Simulation summary

Ge7C in Pmm2 by HSE06 -> lowest ω_opt(Γ) (< 0 if imaginary) 73.12 cm^-1
NaGaSiO4 in #82 by LDA -> theoretical energy band gap 4.0 eV
TiNbSi2 in #71, keeping the TiVSi2 lattice by HSE12+SOC -> theoretical energy band gap 0.0 eV
RbK2ReO4 in #82 by r2SCAN (remark: without LO-TO splitting) -> top zone-centre optical mode 862 cm^-1